DFT results

| formula | symmetry | system | theory | remark | result |
|---|---|---|---|---|---|
| gas-phase abstraction Rh(EtCp)(chd) + CH3 → Rh(cyclo[C(CHCH3)CHCHCHCH])(chd) + CH4 | - | chd: 1,3-cyclohexadiene | ωB97M-V//ωB97X-D3(BJ) | - | ratio of the Eckart tunneling-corrected to the uncorrected rate constant for the highest TS at 100 °C 6.7; ratio of the Eckart tunneling-corrected to the uncorrected rate constant for the highest TS at 200 °C 3.1; ratio of the Eckart tunneling-corrected to the uncorrected rate constant for the highest TS at 300 °C 2.1; ratio of the Eckart tunneling-corrected to the uncorrected rate constant for the highest TS at 400 °C 1.7 |
| ordered Hf0.5Zr0.5O2 | Pc | N_O-Ga_Hf, polar orthorhombic phase, Hf and Zr in alternate (001) planes, charge +1, spin 1/2, on the O site with 2 Hf and 1 Zr at a mean 2.11 Å, about C1 symmetry, nucleus: N with 1 O at 1.38 Å, 1 Ga at 1.92 Å and 1 Zr at 2.40 Å, part of the defect and with the most spin | r²SCAN on HSE06 geometries | in a test radical the isotropic part was over 25% off the all-electron value | a_iso(¹⁴N) 61.3 MHz; ¹⁴N dipolar HFCC A_dip (A∥ = A_iso + 2A_dip) 41.7 MHz |